DFT results

At the PET-MAD-S 1.6+D3(BJ) (machine-learned potential) level, ordered InSe0.5S0.5 in Cm, No. 8 shows a volume of 25.0 Å³/atom.

According to GGA-PBE, Br3 Cs1 Hf1 in P63/mmc, No. 194 (remark: doubtful: it includes the strain energy of another functional's geometry) has an energy of formation of -1.39 eV/atom.

According to GGA-PBEsol, an iron-for-zinc substitution (site 4 of 4) in Mg1 O3 Zn2 in P3m1, No. 156 (8.33% Fe-doped) (remark: doubtful: the moment doesn't fit the electron count, so bands are partly filled on this k-mesh) has a net spin moment of the cell of 4.184 μB and a largest spin moment on one atom of 3.584 μB.

According to DFT-LDA, a mercury-for-lithium substitution in Al1 I1 Li1 P1 in R3m, No. 160 (1 in every 7 substituted) has a substitution energy of 0.44 eV.

At the GGA-PBEsol level, L12 Fe3Pt in Pm-3m shows a lattice constant a of 3.667 Å. In the lab, Fe3Pt (Pm-3m) shows a = 3.73 Å (L1_2 cubic).

At the GGA-PBEsol level, Sr2ZrHfO6 in I4/m shows an energy of formation of -3.42 eV/atom.

At the MACE-MPA-0 (machine-learned potential) level, the (010) surface of Ta2AsP in Imm2 (5.1 Å film) shows a surface energy of 2.21 J/m2.

According to r²SCAN, the (11-20) surface of InGaTe2 in R-3m (4.3 Å film) has an ionization energy of 5.49 eV.